At the DFT-PBE level, a (112̄0) slab of ordered Zr₀.₅Ti₀.₅C in R3̄m, No. 166 (film 9.6 angstroms in thickness) shows a density of states within about 0.2 eV of the Fermi level of 0.330 states/eV per atom.
According to DFT (LDA), IrCu in P6̄m2, No. 187 has a density of states within about 0.2 eV of the Fermi level of 1.135 states/eV per atom and a mean Fermi velocity of 3.094 10⁵ m/s.
According to DFT-PBE, the (11-20) surface of TiNbN2 in P-6m2 (4.4 Å film) has a density of states within about 0.2 eV of the Fermi level of 0.555 states/eV per atom.
According to DFT-PBEsol, the (001) surface of C54 TiSi2 in Fddd (8.6 Å film) has a density of states within about 0.2 eV of the Fermi level of 0.803 states/eV per atom.
At the AM05 level, a (0001) slab of Ti (thickness t ≈ 12 Å) shows a density of states within about 0.2 eV of the Fermi level of 0.943 states/eV per atom.
According to DFT-PBEsol, MoGeSi in I4mm has a density of states within about 0.2 eV of the Fermi level of 0.123 states/eV per atom, a shear modulus (Hill average) of 168.2 GPa, a Young's modulus (Hill average) of 393.5 GPa, an elastic constant C11 of 379.8 GPa, an elastic constant C12 of 112.1 GPa and an elastic constant C13 of 92.67 GPa.
According to DFT-PBEsol, a (110) slab of RuO₂ in Pa3̄, No. 205 (film 3.4 angstroms in thickness) has a density of states within about 0.2 eV of the Fermi level of 0.825 states/eV per atom.
At the DFT-PBE level, a (110) slab of Tl₂WCl₆ in Fm3̄m, No. 225 (film 7.1 angstroms in thickness) shows a density of states within about 0.2 eV of the Fermi level of 1.297 states/eV per atom.